Relaxed structures from a DFT study of these cases:
- MoCl5 adsorbed on a full inhibitor layer of butyltrihydroxysilane (bound by Si(nBu)(OH)3 + NH2* → SiC4H11O3* + NH3; 3.4 per nm²) on amorphous Si3N4 with 4.3 NH2 and 4.3 NH per nm²
- the reaction [C4H10O3Si]H* + MoCl5 → [C4H10O3Si]MoCl4* + HCl at a full inhibitor layer of butyltrihydroxysilane (bound by Si(nBu)(OH)3 + NH2* → SiC4H11O3* + NH3; 3.4 per nm²) on amorphous Si3N4 with 4.3 NH2 and 4.3 NH per nm²
- the reaction N-H* + MoCl5 → N-MoCl4* + HCl at a full inhibitor layer of butyltrihydroxysilane (bound by Si(nBu)(OH)3 + NH2* → SiC4H11O3* + NH3; 3.4 per nm²) on amorphous Si3N4 with 4.3 NH2 and 4.3 NH per nm²
- MoCl5 adsorbed on a full inhibitor layer of butyltrihydroxysilane (bound by Si(nBu)(OH)3 + NH2* → SiC4H11O3* + NH3; 3.4 per nm²), less one molecule per cell, on amorphous Si3N4 with 4.3 NH2 and 4.3 NH per nm²
- the reaction [C4H10O3Si]H* + MoCl5 → [C4H10O3Si]MoCl4* + HCl at a full inhibitor layer of butyltrihydroxysilane (bound by Si(nBu)(OH)3 + NH2* → SiC4H11O3* + NH3; 3.4 per nm²), less one molecule per cell, on amorphous Si3N4 with 4.3 NH2 and 4.3 NH per nm²
- the reaction N-H* + MoCl5 → N-MoCl4* + HCl at a full inhibitor layer of butyltrihydroxysilane (bound by Si(nBu)(OH)3 + NH2* → SiC4H11O3* + NH3; 3.4 per nm²), less one molecule per cell, on amorphous Si3N4 with 4.3 NH2 and 4.3 NH per nm²

They can include metastable forms and reference structures, such as a clean host or a free molecule. Learned potentials proposed many of the starting structures, and made any amorphous part.

A slab (C12Cl5H55MoN43O9Si34, net moment 1 μB), relaxed in r2SCAN+rVV10 with the first 39 atoms held:
159
Lattice="10.7284 0 0 0.5929 10.8538 0 0 0 27.5" pbc="T T F"
H 2.188 4.547 6
H 5.754 2.33 6.18
H 10.494 4.261 6.169
H 3.997 7.335 6.398
H 6.981 8.052 6.417
H 3.483 2.948 6.589
H 6.258 10.457 6.727
H 5.228 4.859 6.786
Si 1.007 4.577 6.898
H 1.956 8.568 7.009
H 10.335 1.802 7.178
N 3.734 6.919 7.282
Si 5.192 1.868 7.478
N 3.711 2.662 7.536
N 8.811 6.255 7.483
H 2.967 10.382 7.474
N 5.474 0.144 7.553
H 8.732 0.884 7.605
H 11.187 8.916 7.608
N 0.959 6.191 7.706
Si 7.428 7.49 7.714
N 8.138 0.096 7.828
Si 4.791 5.75 7.882
Si 2.231 7.385 7.867
N 10.335 8.554 8.019
N 1.193 3.546 8.275
Si 10.277 6.88 8.401
N 3.258 10.443 8.433
Si 10.619 2.415 8.501
N 6.178 6.616 8.522
Si 6.697 0.455 8.707
N 6.376 2.136 8.839
Si 2.889 3.427 8.774
Si 9.291 9.658 8.783
Si 8.696 4.95 8.914
N 7.897 8.588 8.904
N 9.094 3.269 8.985
N 3.942 4.813 9.137
N 2.371 7.853 9.543
Si 2.262 0.794 9.616
N 0.543 1.136 9.554
Si 3.484 9.257 9.628
Si 7.501 3.026 9.832
N 9.787 5.973 9.787
N 7.273 4.743 9.889
N 3.071 2.26 10
N 4.982 8.629 9.991
Si 6.64 8.93 10.032
Si 6.419 6.197 10.223
N 7.105 10.538 10.337
N 9.651 10.526 10.306
Si 3.924 5.079 10.827
N 3.427 10.549 10.811
Si 10.529 0.272 10.891
Si 1.985 7.057 11.105
N 6.974 7.618 11.135
N 5.002 6.276 11.228
N 2.311 5.336 11.317
N 7.812 2.437 11.428
Si 10.029 5.749 11.448
Si 8.431 10.346 11.508
Si 3.658 2.447 11.625
N 4.643 3.779 11.582
Si 4.77 7.937 11.627
N 0.974 9.678 11.593
N 0.396 7.045 11.731
N 10.519 4.11 11.781
N 4.738 1.266 12.243
N 3.063 7.975 12.163
N 10.499 1.357 12.261
Si 9.436 2.764 12.255
N 8.975 8.852 12.315
Si 4.368 10.717 12.278
Si 1.424 4.234 12.369
Si 10.641 8.558 12.37
Si 6.466 1.767 12.523
H 5.134 3.984 12.452
N 8.725 6.042 12.518
N 2.222 2.702 12.587
Si 7.919 7.525 12.557
N 5.235 9.29 12.614
Si 2.151 9.362 12.818
N 7.359 0.365 12.884
Si 1.271 1.407 13.246
H 8.575 5.345 13.241
H 5.928 9.271 13.343
N 2.913 10.834 13.312
N 6.251 2.963 13.699
N 0.858 8.772 13.849
H 7.936 10.728 13.776
N 9.043 3.24 13.868
O 1.277 4.84 13.895
H 3.385 6.724 13.88
O 7.066 7.639 13.932
H 7.004 3.575 13.974
H 8.618 2.523 14.444
H 5.529 2.879 14.396
H 9.86 3.595 14.353
H 0.978 8.034 14.531
O 3.51 6.099 14.617
H 10.821 9.995 14.738
O 0.846 1.798 14.785
Si 2.192 5.318 15.155
O 10.351 10.708 15.267
H 4.915 8.872 15.404
H 2.323 3.116 15.525
Si 7.214 8.185 15.493
O 7.858 9.678 15.456
H 8.802 9.922 15.544
H 10.938 6.579 15.799
Cl 4.379 1.493 15.889
O 2.758 3.902 15.909
Si 10.752 0.944 15.967
H 5.04 7.331 16.197
C 5.496 8.327 16.163
C 1.114 6.258 16.335
O 8.245 7.189 16.285
H 9.171 2.797 16.363
Cl 5.909 4.533 16.376
H 2.078 8.221 16.427
H 7.88 6.359 16.606
O 1.114 0.088 16.811
C 9.721 2.095 16.998
H 0.739 5.527 17.062
C 1.719 7.44 17.107
H 1.784 0.561 17.327
H 8.947 1.477 17.471
Mo 4.379 3.151 17.473
C 5.351 9.031 17.517
H 5.817 10.023 17.476
H 2.609 7.104 17.649
H 10.781 8.727 17.569
H 0.654 3.336 17.664
H 4.287 9.203 17.716
H 9.356 4.72 17.936
C 10.469 2.886 18.075
C 0.726 8.048 18.101
H 10.823 7.25 18.505
H 7.027 8.135 18.536
Cl 3.555 4.913 18.63
Cl 2.907 1.788 18.714
C 9.627 3.987 18.709
H 5.528 7.235 18.681
C 5.947 8.25 18.683
Cl 6.048 2.378 18.759
H 10.813 2.202 18.856
H 2.079 9.554 18.878
H 8.683 3.561 19.062
C 1.414 8.774 19.249
H 0.576 5.099 19.522
H 2.012 8.075 19.842
C 10.351 4.681 19.854
H 0.69 9.243 19.918
C 5.675 8.922 20.021
H 6.088 9.934 20.039
H 4.601 9.004 20.204
H 9.758 5.495 20.275
H 10.57 3.974 20.658
H 6.117 8.365 20.85

A slab (C12Cl5H55MoN43O9Si34, net moment 1 μB), relaxed in r2SCAN+rVV10 with the first 39 atoms held:
159
Lattice="10.7284 0 0 0.5929 10.8538 0 0 0 27.5" pbc="T T F"
H 2.188 4.547 6
H 5.754 2.33 6.18
H 10.494 4.261 6.169
H 3.997 7.335 6.398
H 6.981 8.052 6.417
H 3.483 2.948 6.589
H 6.258 10.457 6.727
H 5.228 4.859 6.786
Si 1.007 4.577 6.898
H 1.956 8.568 7.009
H 10.335 1.802 7.178
N 3.734 6.919 7.282
Si 5.192 1.868 7.478
N 3.711 2.662 7.536
N 8.811 6.255 7.483
H 2.967 10.382 7.474
N 5.474 0.144 7.553
H 8.732 0.884 7.605
H 11.187 8.916 7.608
N 0.959 6.191 7.706
Si 7.428 7.49 7.714
N 8.138 0.096 7.828
Si 4.791 5.75 7.882
Si 2.231 7.385 7.867
N 10.335 8.554 8.019
N 1.193 3.546 8.275
Si 10.277 6.88 8.401
N 3.258 10.443 8.433
Si 10.619 2.415 8.501
N 6.178 6.616 8.522
Si 6.697 0.455 8.707
N 6.376 2.136 8.839
Si 2.889 3.427 8.774
Si 9.291 9.658 8.783
Si 8.696 4.95 8.914
N 7.897 8.588 8.904
N 9.094 3.269 8.985
N 3.942 4.813 9.137
N 2.371 7.853 9.543
Si 2.263 0.795 9.617
N 0.544 1.137 9.551
Si 3.485 9.257 9.625
Si 7.5 3.026 9.839
N 9.789 5.971 9.788
N 7.272 4.742 9.887
N 3.07 2.263 10.004
N 4.982 8.63 9.996
Si 6.643 8.927 10.036
Si 6.422 6.198 10.222
N 7.103 10.537 10.337
N 9.646 10.535 10.304
Si 3.927 5.08 10.827
N 3.431 10.549 10.807
Si 10.526 0.275 10.886
Si 1.976 7.057 11.101
N 6.993 7.607 11.118
N 5.004 6.278 11.231
N 2.31 5.337 11.308
N 7.803 2.452 11.446
Si 10.024 5.751 11.453
Si 8.428 10.348 11.508
Si 3.66 2.45 11.629
N 4.643 3.785 11.595
Si 4.751 7.937 11.623
N 0.973 9.68 11.58
N 0.392 7.048 11.733
N 10.515 4.112 11.794
N 4.74 1.267 12.241
N 3.053 7.972 12.16
N 10.501 1.358 12.257
Si 9.435 2.764 12.272
N 8.974 8.855 12.311
Si 4.377 10.716 12.27
Si 1.425 4.241 12.364
Si 10.64 8.565 12.373
Si 6.466 1.766 12.543
H 5.131 3.979 12.471
N 8.721 6.043 12.523
Si 7.916 7.528 12.548
N 2.226 2.711 12.596
N 5.255 9.289 12.594
Si 2.149 9.372 12.807
N 7.373 0.369 12.89
Si 1.274 1.403 13.24
H 8.573 5.356 13.255
N 2.925 10.836 13.302
H 5.771 9.191 13.453
N 6.22 2.926 13.756
N 0.86 8.792 13.843
H 7.934 10.707 13.769
N 9.048 3.213 13.896
O 1.301 4.881 13.873
H 3.136 6.935 13.945
O 7.05 7.641 13.918
H 6.985 3.499 14.08
H 9.86 3.576 14.385
H 8.654 2.473 14.466
H 5.549 2.74 14.487
H 1.027 8.061 14.523
O 0.857 1.77 14.773
H 10.876 9.973 14.839
O 2.99 6.684 14.876
Si 2.014 5.437 15.216
H 2.762 3.307 15.292
O 7.948 9.634 15.432
O 10.439 10.658 15.428
Si 7.293 8.149 15.478
H 4.939 8.743 15.567
H 8.88 9.903 15.577
O 2.995 4.138 15.739
Si 0.146 0.928 16.02
H 10.514 5.531 16.155
O 8.342 7.104 16.179
Cl 4.336 1.672 16.331
H 10.849 7.877 16.346
C 5.63 8.261 16.271
H 5.234 7.245 16.388
H 8.992 2.411 16.534
C 0.773 5.823 16.533
Cl 6.159 4.457 16.551
H 7.947 6.311 16.559
O 1.308 0.11 16.821
H 2.144 0.56 16.981
C 9.922 2.139 17.046
C 0.702 7.27 17.046
H 10.514 3.061 17.098
H 1.697 7.724 17.098
H 0.977 5.151 17.375
H 5.892 10.05 17.451
Mo 4.2 3.642 17.587
C 5.595 9.007 17.611
H 4.562 9.036 17.98
Cl 3.66 5.785 18.104
H 9.848 9.295 18.105
H 7.533 8.409 18.342
H 8.853 0.86 18.423
H 9.813 6.815 18.381
C 10.76 7.363 18.412
C 9.585 1.675 18.466
Cl 2.215 2.903 18.539
C 6.493 8.406 18.686
H 8.167 3.25 18.813
H 6.225 7.352 18.836
C 10.51 8.805 18.825
H 0.712 9.377 18.846
H 10.475 1.258 18.948
H 0.661 6.855 19.153
C 9.029 2.806 19.324
Cl 5.368 2.914 19.342
H 9.784 3.598 19.396
H 10.042 8.872 19.809
H 6.696 10.206 19.871
C 6.398 9.162 20.004
H 5.374 9.159 20.387
H 7.873 1.556 20.665
C 8.629 2.343 20.717
H 7.043 8.726 20.767
H 9.489 1.937 21.255
H 8.219 3.161 21.313

A slab (C12H55N43O9Si34), relaxed in r2SCAN+rVV10 with the first 39 atoms held:
153
Lattice="10.7284 0 0 0.5929 10.8538 0 0 0 27.5" pbc="T T F"
H 2.188 4.547 6
H 5.754 2.33 6.18
H 10.494 4.261 6.169
H 3.997 7.335 6.398
H 6.981 8.052 6.417
H 3.483 2.948 6.589
H 6.258 10.457 6.727
H 5.228 4.859 6.786
Si 1.007 4.577 6.898
H 1.956 8.568 7.009
H 10.335 1.802 7.178
N 3.734 6.919 7.282
Si 5.192 1.868 7.478
N 3.711 2.662 7.536
N 8.811 6.255 7.483
H 2.967 10.382 7.474
N 5.474 0.144 7.553
H 8.732 0.884 7.605
H 11.187 8.916 7.608
N 0.959 6.191 7.706
Si 7.428 7.49 7.714
N 8.138 0.096 7.828
Si 4.791 5.75 7.882
Si 2.231 7.385 7.867
N 10.335 8.554 8.019
N 1.193 3.546 8.275
Si 10.277 6.88 8.401
N 3.258 10.443 8.433
Si 10.619 2.415 8.501
N 6.178 6.616 8.522
Si 6.697 0.455 8.707
N 6.376 2.136 8.839
Si 2.889 3.427 8.774
Si 9.291 9.658 8.783
Si 8.696 4.95 8.914
N 7.897 8.588 8.904
N 9.094 3.269 8.985
N 3.942 4.813 9.137
N 2.371 7.853 9.543
N 0.545 1.137 9.549
Si 2.263 0.794 9.617
Si 3.485 9.261 9.631
Si 7.497 3.028 9.846
N 9.793 5.966 9.787
N 7.274 4.743 9.891
N 3.075 2.262 10.001
N 4.98 8.636 9.999
Si 6.637 8.931 10.03
Si 6.42 6.198 10.216
N 7.1 10.54 10.338
N 9.643 10.535 10.303
Si 3.923 5.08 10.824
N 3.422 10.557 10.817
Si 10.522 0.274 10.88
Si 1.974 7.054 11.09
N 6.981 7.614 11.123
N 5.005 6.274 11.23
N 2.303 5.332 11.29
N 7.794 2.462 11.464
Si 10.024 5.753 11.45
Si 8.423 10.355 11.507
Si 3.656 2.445 11.625
N 4.635 3.784 11.606
Si 4.761 7.937 11.614
N 0.968 9.686 11.593
N 0.389 7.052 11.722
N 10.509 4.119 11.82
N 3.055 7.972 12.142
N 10.485 1.358 12.246
N 4.73 1.272 12.264
Si 9.424 2.767 12.282
N 8.974 8.86 12.313
Si 4.373 10.712 12.277
Si 1.423 4.253 12.374
Si 10.64 8.563 12.375
H 5.102 4.014 12.48
N 8.715 6.045 12.511
Si 7.919 7.532 12.54
Si 6.455 1.775 12.579
N 2.212 2.698 12.587
N 5.248 9.283 12.61
Si 2.15 9.356 12.806
N 7.369 0.373 12.893
Si 1.251 1.391 13.22
H 8.569 5.352 13.237
N 2.919 10.823 13.327
H 5.759 9.18 13.472
H 3.299 6.894 13.743
N 6.242 2.88 13.844
N 0.87 8.757 13.848
H 7.924 10.705 13.767
N 9.058 3.201 13.923
O 1.376 4.918 13.875
O 7.082 7.641 13.936
H 6.986 3.498 14.128
H 5.406 2.96 14.404
H 9.895 3.538 14.389
H 8.685 2.441 14.485
H 3.145 3.148 14.454
H 1.025 7.976 14.476
O 3.383 6.515 14.638
O 0.82 1.744 14.748
H 10.887 9.909 14.902
O 3.528 3.85 15.001
Si 2.542 5.171 15.014
Si 7.473 8.104 15.473
O 7.942 9.662 15.467
O 10.512 10.605 15.521
H 8.868 9.951 15.611
H 5.093 8.233 15.817
Si 0.322 0.826 16.029
O 8.776 7.232 15.965
H 2.919 10.723 15.993
H 8.662 6.294 16.133
H 0.524 7.093 16.206
C 5.922 7.916 16.462
O 1.637 0.064 16.636
H 5.729 6.849 16.63
C 1.795 5.406 16.688
H 0.991 4.668 16.805
H 9.428 2.428 16.864
H 2.087 7.537 16.873
C 1.267 6.816 16.963
C 10.293 1.917 17.307
H 2.549 5.134 17.438
H 0.29 2.702 17.549
H 6.061 9.75 17.593
C 5.892 8.685 17.787
H 10.247 8.768 17.8
H 4.893 8.609 18.232
C 0.606 6.977 18.327
H 9.166 0.393 18.359
H 10.46 6.317 18.383
H 7.929 8.276 18.365
C 9.867 1.202 18.594
C 10.921 8.418 18.587
H 1.064 9.076 18.582
C 6.925 8.199 18.798
H 10.74 0.723 19.05
H 6.76 7.133 18.996
H 1.297 6.635 19.107
H 8.318 2.576 19.162
H 10.411 8.533 19.546
C 9.224 2.145 19.605
H 9.903 2.985 19.792
H 7.058 10.044 19.919
C 6.872 8.983 20.101
H 5.889 8.899 20.57
H 8.203 0.615 20.754
H 7.616 8.63 20.817
C 8.881 1.456 20.918
H 9.78 1.063 21.398
H 8.4 2.14 21.618

A slab (C12H55N43O9Si34), relaxed in r2SCAN+rVV10 with the first 39 atoms held:
153
Lattice="10.7284 0 0 0.5929 10.8538 0 0 0 27.5" pbc="T T F"
H 2.188 4.547 6
H 5.754 2.33 6.18
H 10.494 4.261 6.169
H 3.997 7.335 6.398
H 6.981 8.052 6.417
H 3.483 2.948 6.589
H 6.258 10.457 6.727
H 5.228 4.859 6.786
Si 1.007 4.577 6.898
H 1.956 8.568 7.009
H 10.335 1.802 7.178
N 3.734 6.919 7.282
Si 5.192 1.868 7.478
N 3.711 2.662 7.536
N 8.811 6.255 7.483
H 2.967 10.382 7.474
N 5.474 0.144 7.553
H 8.732 0.884 7.605
H 11.187 8.916 7.608
N 0.959 6.191 7.706
Si 7.428 7.49 7.714
N 8.138 0.096 7.828
Si 4.791 5.75 7.882
Si 2.231 7.385 7.867
N 10.335 8.554 8.019
N 1.193 3.546 8.275
Si 10.277 6.88 8.401
N 3.258 10.443 8.433
Si 10.619 2.415 8.501
N 6.178 6.616 8.522
Si 6.697 0.455 8.707
N 6.376 2.136 8.839
Si 2.889 3.427 8.774
Si 9.291 9.658 8.783
Si 8.696 4.95 8.914
N 7.897 8.588 8.904
N 9.094 3.269 8.985
N 3.942 4.813 9.137
N 2.371 7.853 9.543
Si 2.26 0.793 9.62
N 0.54 1.141 9.558
Si 3.48 9.261 9.634
Si 7.494 3.032 9.85
N 9.802 5.961 9.778
N 7.273 4.747 9.887
N 3.086 2.256 9.992
N 4.975 8.633 9.991
Si 6.626 8.935 10.016
Si 6.412 6.199 10.216
N 7.095 10.538 10.344
N 9.636 10.528 10.305
Si 3.925 5.075 10.826
N 3.411 10.552 10.823
Si 10.511 0.28 10.888
Si 1.985 7.058 11.091
N 6.947 7.633 11.135
N 5.003 6.268 11.237
N 2.31 5.334 11.297
Si 10.048 5.741 11.433
N 7.778 2.485 11.481
Si 8.419 10.318 11.503
Si 3.654 2.435 11.622
N 4.641 3.776 11.609
Si 4.79 7.94 11.623
N 0.959 9.686 11.585
N 0.4 7.046 11.725
N 10.521 4.109 11.808
N 3.059 7.989 12.141
N 4.732 1.253 12.243
N 10.46 1.361 12.26
Si 9.419 2.782 12.285
N 8.971 8.832 12.311
Si 4.36 10.702 12.288
Si 1.438 4.234 12.369
Si 10.641 8.554 12.373
H 5.071 4.016 12.498
N 8.712 6.016 12.453
Si 7.921 7.499 12.533
Si 6.442 1.755 12.565
N 2.207 2.685 12.552
N 5.208 9.268 12.67
Si 2.134 9.373 12.808
N 7.301 0.308 12.881
Si 1.253 1.412 13.228
H 8.601 5.329 13.189
H 6.013 9.328 13.274
N 2.908 10.833 13.332
H 3.169 7.037 13.645
H 7.677 0.067 13.79
N 0.848 8.789 13.843
N 6.209 2.796 13.883
N 9.046 3.246 13.935
O 1.36 4.872 13.869
O 7.085 7.548 13.919
H 6.807 3.56 14.146
H 5.369 2.742 14.437
H 9.931 3.426 14.408
H 8.58 2.519 14.473
O 3.309 6.595 14.52
H 0.974 8.079 14.554
O 0.79 1.771 14.741
H 10.573 10.047 14.841
H 4.891 6.144 14.881
Si 2.262 5.456 15.094
H 8.439 4.973 15.159
O 5.708 5.728 15.246
H 5.053 0.398 15.384
Si 6.995 6.733 15.358
O 10.263 10.79 15.407
O 8.318 5.817 15.618
H 5.131 8.842 15.563
O 3.214 4.294 15.74
H 2.717 10.567 15.669
H 10.95 6.601 15.799
H 4.142 4.536 15.861
Si 0.225 0.797 15.956
H 6.615 0.082 16.149
C 5.568 0.327 16.349
C 1.085 6.174 16.327
O 2.065 10.671 16.375
H 7.662 8.761 16.451
C 6.855 8.044 16.645
C 5.484 8.746 16.601
H 2.165 8.021 16.705
H 5.547 1.318 16.807
H 0.654 5.349 16.908
H 9.661 2.554 17.017
H 4.748 8.11 17.1
C 5.483 10.139 17.232
H 1.42 3.139 17.322
C 1.694 7.212 17.276
C 10.413 1.837 17.376
H 4.451 10.447 17.421
H 7.038 7.641 17.645
H 10.638 8.344 17.627
H 2.5 6.751 17.861
H 9.887 1.201 18.098
C 0.834 2.584 18.063
C 0.667 7.821 18.224
H 5.98 10.094 18.207
H 1.528 1.855 18.496
H 10.383 4.258 18.716
H 1.827 9.581 18.703
H 10.87 7.016 18.751
H 2.092 4.836 19.071
C 0.36 3.54 19.151
C 1.295 8.782 19.224
C 1.512 4.282 19.813
H 10.522 2.979 19.903
H 2.012 8.262 19.864
H 0.543 9.237 19.871
H 2.195 3.585 20.306
H 1.161 4.992 20.563

A slab (C12Cl5H55MoN43O9Si34, net moment 1 μB), relaxed in r2SCAN+rVV10 with the first 39 atoms held:
159
Lattice="10.7284 0 0 0.5929 10.8538 0 0 0 27.5" pbc="T T F"
H 2.188 4.547 6
H 5.754 2.33 6.18
H 10.494 4.261 6.169
H 3.997 7.335 6.398
H 6.981 8.052 6.417
H 3.483 2.948 6.589
H 6.258 10.457 6.727
H 5.228 4.859 6.786
Si 1.007 4.577 6.898
H 1.956 8.568 7.009
H 10.335 1.802 7.178
N 3.734 6.919 7.282
Si 5.192 1.868 7.478
N 3.711 2.662 7.536
N 8.811 6.255 7.483
H 2.967 10.382 7.474
N 5.474 0.144 7.553
H 8.732 0.884 7.605
H 11.187 8.916 7.608
N 0.959 6.191 7.706
Si 7.428 7.49 7.714
N 8.138 0.096 7.828
Si 4.791 5.75 7.882
Si 2.231 7.385 7.867
N 10.335 8.554 8.019
N 1.193 3.546 8.275
Si 10.277 6.88 8.401
N 3.258 10.443 8.433
Si 10.619 2.415 8.501
N 6.178 6.616 8.522
Si 6.697 0.455 8.707
N 6.376 2.136 8.839
Si 2.889 3.427 8.774
Si 9.291 9.658 8.783
Si 8.696 4.95 8.914
N 7.897 8.588 8.904
N 9.094 3.269 8.985
N 3.942 4.813 9.137
N 2.371 7.853 9.543
Si 2.286 0.803 9.62
N 0.564 1.154 9.556
Si 3.488 9.263 9.629
Si 7.483 3.042 9.844
N 9.797 5.962 9.786
N 7.267 4.745 9.879
N 3.105 2.275 10.009
N 4.98 8.636 10.008
Si 6.637 8.918 10.036
Si 6.411 6.201 10.211
N 7.102 10.533 10.333
N 9.647 10.569 10.287
Si 3.917 5.08 10.829
N 3.446 10.561 10.805
Si 10.539 0.274 10.872
Si 1.966 7.064 11.1
N 7.017 7.586 11.089
N 4.985 6.29 11.201
N 2.298 5.333 11.323
Si 10.023 5.754 11.446
N 7.764 2.53 11.509
N 0.978 9.669 11.531
Si 8.434 10.354 11.48
Si 3.668 2.458 11.649
Si 4.723 7.936 11.624
N 4.649 3.814 11.688
N 0.385 7.052 11.743
N 10.483 4.098 11.801
N 4.761 1.266 12.222
Si 9.44 2.741 12.209
N 3.029 7.987 12.161
N 10.494 1.356 12.254
N 8.958 8.871 12.287
Si 4.396 10.702 12.266
Si 1.413 4.229 12.385
Si 10.628 8.585 12.365
N 8.709 6.03 12.493
Si 7.917 7.528 12.521
Si 6.451 1.745 12.609
N 2.215 2.7 12.574
H 4.883 4.192 12.607
N 5.279 9.268 12.593
Si 2.126 9.402 12.802
N 7.455 0.404 12.869
Si 1.297 1.396 13.249
N 2.944 10.838 13.288
H 8.793 5.617 13.42
H 5.666 9.165 13.524
H 7.96 10.694 13.708
H 2.836 7.025 13.779
N 0.811 8.9 13.814
O 1.193 4.804 13.883
O 7.13 7.598 13.934
N 9.133 2.977 14.025
N 6.265 2.623 14.134
H 6.22 3.649 14.126
H 8.489 3.737 14.31
O 5.363 5.701 14.257
H 8.813 2.096 14.448
H 10.04 3.169 14.467
H 4.458 5.997 14.505
O 2.897 6.629 14.674
H 0.895 8.369 14.668
O 0.812 1.722 14.762
H 10.339 10.282 14.818
Si 6.617 6.449 15.015
O 7.812 5.311 15.086
Si 1.696 5.625 15.208
H 10.327 6.923 15.232
Cl 6.456 10.519 15.344
O 9.577 0.132 15.47
Mo 5.775 1.97 15.887
Si 0.269 0.752 16.015
Cl 3.537 1.661 16.017
H 8.075 5.072 16.037
C 10.956 6.418 15.978
O 1.877 10.342 16.229
H 3.249 4.378 16.339
O 2.331 4.679 16.349
H 4.467 8.368 16.281
H 2.822 10.523 16.252
H 10.333 5.595 16.354
C 6.302 7.256 16.648
H 6.949 8.139 16.683
Cl 5.405 4.053 16.836
H 4.218 6.751 16.894
H 1.316 8.085 16.875
H 9.632 8.701 16.85
C 4.856 7.632 16.997
Cl 7.51 1.732 17.235
C 0.55 7.351 17.152
H 10.168 2.658 17.313
H 6.693 6.572 17.41
C 10.723 1.739 17.538
C 10.051 8.096 17.666
H 1.867 2.778 17.805
Cl 8.532 4.592 17.831
H 9.283 7.365 17.942
H 0.98 6.752 17.962
H 4.902 10.29 18.015
H 10.043 1.135 18.152
C 1.229 2.097 18.373
C 4.7 8.17 18.419
H 6.424 9.507 18.441
H 1.825 1.198 18.578
H 3.631 8.241 18.648
H 11.186 9.686 18.6
C 5.352 9.525 18.655
C 10.377 8.994 18.85
H 5.117 7.433 19.115
H 9.511 9.582 19.162
H 0.221 3.632 19.478
C 0.861 2.77 19.69
H 10.706 8.403 19.709
H 5.229 9.846 19.69
H 2.678 3.931 19.893
H 0.258 2.082 20.293
C 2.093 3.209 20.468
H 2.745 2.359 20.689
H 1.826 3.677 21.417

A slab (C12Cl4H54MoN43O9Si34, net moment 1 μB), relaxed in r2SCAN+rVV10 with the first 39 atoms held:
157
Lattice="10.7284 0 0 0.5929 10.8538 0 0 0 27.5" pbc="T T F"
H 2.188 4.547 6
H 5.754 2.33 6.18
H 10.494 4.261 6.169
H 3.997 7.335 6.398
H 6.981 8.052 6.417
H 3.483 2.948 6.589
H 6.258 10.457 6.727
H 5.228 4.859 6.786
Si 1.007 4.577 6.898
H 1.956 8.568 7.009
H 10.335 1.802 7.178
N 3.734 6.919 7.282
Si 5.192 1.868 7.478
N 3.711 2.662 7.536
N 8.811 6.255 7.483
H 2.967 10.382 7.474
N 5.474 0.144 7.553
H 8.732 0.884 7.605
H 11.187 8.916 7.608
N 0.959 6.191 7.706
Si 7.428 7.49 7.714
N 8.138 0.096 7.828
Si 4.791 5.75 7.882
Si 2.231 7.385 7.867
N 10.335 8.554 8.019
N 1.193 3.546 8.275
Si 10.277 6.88 8.401
N 3.258 10.443 8.433
Si 10.619 2.415 8.501
N 6.178 6.616 8.522
Si 6.697 0.455 8.707
N 6.376 2.136 8.839
Si 2.889 3.427 8.774
Si 9.291 9.658 8.783
Si 8.696 4.95 8.914
N 7.897 8.588 8.904
N 9.094 3.269 8.985
N 3.942 4.813 9.137
N 2.371 7.853 9.543
N 0.565 1.149 9.55
Si 2.288 0.803 9.618
Si 3.492 9.261 9.632
Si 7.484 3.041 9.828
N 9.787 5.974 9.789
N 7.269 4.745 9.883
N 3.107 2.274 10.004
N 4.982 8.637 10.031
Si 6.639 8.917 10.042
Si 6.412 6.203 10.215
N 7.107 10.533 10.334
N 9.65 10.564 10.285
Si 3.923 5.08 10.834
N 3.449 10.562 10.802
Si 10.545 0.263 10.864
Si 1.971 7.064 11.106
N 7.017 7.588 11.106
N 4.987 6.292 11.201
N 2.303 5.333 11.331
Si 10.016 5.756 11.446
N 7.772 2.496 11.47
N 0.982 9.661 11.531
Si 8.439 10.346 11.481
Si 3.666 2.463 11.642
N 4.659 3.81 11.68
Si 4.727 7.932 11.653
N 10.476 4.093 11.76
N 0.389 7.044 11.754
N 4.759 1.27 12.21
N 10.493 1.349 12.24
Si 9.445 2.73 12.162
N 3.031 7.983 12.175
N 8.971 8.869 12.281
Si 4.389 10.707 12.267
Si 1.399 4.223 12.365
Si 10.636 8.583 12.37
Si 6.453 1.737 12.548
N 8.707 6.031 12.511
Si 7.927 7.538 12.536
N 2.207 2.704 12.554
H 4.939 4.152 12.6
N 5.275 9.279 12.623
Si 2.127 9.399 12.807
N 7.422 0.384 12.868
Si 1.294 1.401 13.238
N 2.932 10.842 13.274
H 8.787 5.608 13.43
H 5.669 9.175 13.551
H 7.953 10.716 13.736
N 0.811 8.903 13.824
O 1.116 4.775 13.867
H 2.708 6.979 13.873
N 6.3 2.63 14.048
N 9.118 2.999 13.96
O 7.19 7.674 13.974
H 8.376 3.673 14.189
O 5.223 6.031 14.26
H 8.884 2.119 14.44
H 9.986 3.32 14.401
O 0.81 1.75 14.739
H 4.337 6.157 14.656
H 0.909 8.343 14.658
O 2.703 6.632 14.786
H 10.411 10.291 14.985
Si 6.526 6.611 15.052
O 7.682 5.433 15.161
Si 1.519 5.575 15.235
H 10.15 6.874 15.154
O 9.679 0.145 15.637
Cl 3.739 1.607 15.608
Mo 5.948 2.296 15.706
C 10.746 6.388 15.937
Cl 6.487 0.05 15.974
H 7.651 4.869 15.952
Si 0.381 0.822 16.06
H 4.469 8.66 16.168
H 10.097 5.593 16.327
O 2.016 10.432 16.27
H 2.955 10.653 16.286
H 2.967 4.259 16.412
O 2.065 4.615 16.406
H 4.068 7.049 16.712
C 6.189 7.437 16.676
H 1.068 8.126 16.741
H 9.361 8.653 16.718
H 6.879 8.281 16.766
Cl 7.94 2.816 16.883
Cl 5.098 4.155 16.906
C 4.739 7.889 16.903
C 11.057 7.382 17.065
H 10.737 2.93 17.219
C 0.257 1.914 17.543
H 6.47 6.73 17.466
C 9.815 8.113 17.559
H 2.381 2.257 17.79
H 0.798 6.844 17.896
H 9.073 7.378 17.893
H 4.886 10.504 18.006
H 10.138 1.574 18.149
C 4.446 8.402 18.312
C 1.524 1.966 18.404
H 3.364 8.554 18.398
H 10.891 9.804 18.37
H 6.247 9.586 18.638
C 10.12 9.095 18.681
C 5.162 9.692 18.685
H 1.751 0.967 18.794
H 4.704 7.613 19.029
H 9.234 9.667 18.965
H 1.146 3.935 19.15
C 1.406 2.953 19.559
H 10.487 8.575 19.57
H 3.519 3.392 19.727
H 4.903 10.004 19.699
H 0.576 2.654 20.209
C 2.695 3.055 20.362
H 2.976 2.084 20.778
H 2.601 3.758 21.191
